DFT results

[ωB97X-D3(BJ)] gaseous GeF3(NH2)⁺, doublet, cation of: aminotrifluorogermane: zero-point vibrational energy (ZPVE) = 0.867 eV, ω_min (harmonic) = 26 cm^-1, highest ν_harm = 3512 cm^-1
[ωB97X-D3(BJ)] gaseous Zn(SiMe3), name: (trimethylsilyl)zinc: zero-point vibrational energy (ZPVE) = 3.033 eV